- methylated amorphous SiO2 (a model of SiOCH), with 2.8 Si-CH3 and 1.4 OH per nm², reaction O-H* + Ta(NMe2)5 → O-Ta(NMe2)4* + HNMe2 (Ta(NMe2)5 = pentakis(dimethylamido)tantalum) at a full inhibitor layer of bis(dimethylamino)dimethylsilane (bound by SiMe2(NMe2)2 + H* → SiC4H12N* + C2H7N; 0.7 per nm²), 1.45 nm² cell, gas at 10 Pa: transition-state theory on r2SCAN+rVV10 (remark: not checked against measurements; from a constrained structure, not a true saddle; one patch of a glass that a learned potential made; the slab may have a lower form; with estimated vibrations) activation energy for reaction out of the adsorbed state from the Arrhenius equation at 250 °C 1.01 eV, log10 of the prefactor of the reaction from the adsorbed state in s⁻¹ at 250 °C 13.9, lg(k/s⁻¹) for the reaction starting from the adsorbed state, 250 °C 4.1, log kb (base 10, backward reaction, s⁻¹) at 250 °C 3.0, log10 of the reactive sticking coefficient at 250 °C -9.5
- Br in place of one Al atom 5.4 Å below the Al-terminated Al3Ti(110) surface: r2SCAN+rVV10 on rescaled rev-vdW-DF2 geometries (remark: the same calculation in rev-vdW-DF2 missed its lab check on pure metals) formation energy of substitutional Br on the Al site relative to HBr(g) − 1/2 H2(g) and Al(s) 2.27 eV
- gas-phase reaction SnEtCl3 → SnHCl3 + C2H4: CCSD(T)//PBE0-D3(BJ) (remark: not checked against measurements) reaction enthalpy change, ΔH_rxn (298 K) 132.3 kJ mol⁻¹
- gaseous SiH(NEt2)2, name: bis(diethylamido)hydridosilicon: binary-encounter-Bethe (BEB) theory on Hartree-Fock orbitals with an ωB97M-V threshold (remark: not checked against measurements) total electron impact ionisation cross-section at 50 eV 27.3 Å², total electron impact ionisation cross-section at 70 eV 29.0 Å², total electron impact ionisation cross-section at 100 eV 28.2 Å², total electron impact ionisation cross-section at 200 eV 22.3 Å², total electron impact ionisation cross-section at 500 eV 13.0 Å², total electron impact ionisation cross-section at 1000 eV 7.88 Å²